First-principles data

Formula; Case; Method; Remark; Result
S vacancy in the interfacial region of the h-BN/ML-MoS2 stack; 1.5 Å into the monolayer MoS2 from interface 2, at a site bonded to 3 Mo; HISS; "one site in one model; includes a wider rearrangement of the stack; not converged with the cell's size; the same calculation in HSE06 missed its lab check"; Et − EV (+1/0, ML MoS2) 0.11 eV
O vacancy near the interface of amorphous SiO2 on one-layer MoS2; 2.7 Å into the amorphous SiO2 from interface 1, at a site bonded to 2 Si; HSE06+D3(BJ); "one site in one model; not converged with the cell's size; this method missed its lab check"; "Et − EV (+2/0, ML MoS2) 0.08 eV; transition level below conduction band of monolayer MoS2 (+2/0) 2.04 eV; ε(+2/0) − E_VBM, a-SiO2 2.79 eV; Ec − E(+2/0), amorphous SiO2 4.68 eV"
Cl on S's site near the interface of amorphous HfO2 on monolayer MoS2; 1.3 Å into the monolayer MoS2 from interface 1; TASK; "one site in one model; includes a wider rearrangement of the stack; a broken-symmetry spin state; its depth differs with its charge; the same calculation in HSE06 missed its lab check"; "Et − EV (+1/-2, ML MoS2) 1.64 eV; Et − EV (0/-2, ML MoS2) 1.66 eV"